Computed values

SevenNet-l3i5 (machine-learned potential) gives Cs₂HgGeBr₆ [P4/mmm, No. 123] ((001) biaxial strain, ε_∥ = -3%, ε_⊥ = 0) an energy relative to the unstrained cell of 12.50 meV/atom and a mean in-plane stress, positive in tension of -1.997 GPa.
r²SCAN predicts that Ta5NbN3 [Cm] has an energy of formation of -1.05 eV per atom.